Calculated properties

Formula, Space group, Case, Theory, Work function [eV]
orthorhombic molybdenum digermanide, -, (101) face, r²SCAN, 4.55
BaAu11Zn, No. 12, (041) face, r²SCAN, 4.41
W3Re, No. 225, (211) face, r²SCAN, 4.44
Hf6CoGa2, No. 189, (10-10) face, r²SCAN, 4.06